First-principles data

HSE06 gives the (V_N + Ca_Al) complex in wurtzite AlN (charge +1, spin 1/2, about Cs symmetry, nucleus: Ca with 4 N at 2.19 to 2.87 Å, part of the defect, 3.11 Å from the atom with the most spin) (remark: the isotropic part lacks core polarization) a principal ⁴³Ca hyperfine coupling smallest in magnitude of -46.4 MHz, an intermediate-magnitude principal value of the ⁴³Ca hyperfine tensor of -46.8 MHz and a ⁴³Ca hyperfine tensor eigenvalue of largest absolute value of -67.2 MHz.